First-principles data

| Crystal | Symmetry | Case | Method | Remark | Result |
|---|---|---|---|---|---|
| Sr2Ta2O7 (strontium pyrotantalate) | #63 | (110) face, terminated by SrO over O | r2SCAN | - | occupied surface-state energy referenced to the valence band top 0.53 eV; isotropic surface stress f (tensile positive) 1.5 N/m |
| La12MgIn3 | #123 | (001) face, terminated by LaMg over 2 La | r2SCAN | - | workfunction 2.79 eV |
| ZnIn2SnAs4 | #121 | (101) face, terminated by a half layer of Zn over As, from the bulk band edges | r2SCAN+rVV10 | - | valence band maximum below the vacuum level 5.00 eV |
| RuAsSe | #4 | O atom occupying a Se lattice site (OSe), Wyckoff 2a (0.16, 0.37, 0.57), at the chemical potential limit that most favors the defect | r2SCAN with HSE06 band edges | - | ΔEf(q = +2) with the Fermi energy at the VBM 1.84 eV; ΔEf(q = +1) with the Fermi energy at the VBM 1.54 eV; ΔEf(q = 0) with the Fermi energy at the VBM 1.48 eV; ΔEf(q = -1) with the Fermi energy at the VBM 2.76 eV; ΔEf(q = -2) with the Fermi energy at the VBM 4.13 eV |
| In3AlSb4 | #121 | (101) face, terminated by Sb over In, from the bulk band edges | r2SCAN+rVV10 | - | CBM depth below vacuum 4.09 eV |
| Bi6WO12 | R-3 | C on O's site, site 18f at 0.04 0.17 0.88, in the growth that favours it most | r2SCAN+rVV10 with HSE06 band edges | further charges may be stable | defect formation energy at mid-gap 5.01 eV |
| skutterudite iridium triarsenide | - | Sn atom occupying an As lattice site (SnAs) | r2SCAN with HSE06 band edges | - | transition level ε(0/-) measured from the VBM 0.00 eV; transition level ε(0/-) measured down from the CBM 0.75 eV |
| wolframite indium tantalate | - | Ho atom occupying an In lattice site (HoIn), defect formation energy minimized over growth conditions | r2SCAN with HSE06 band edges | - | ΔEf(q = 0) with the Fermi energy at the VBM 0.30 eV |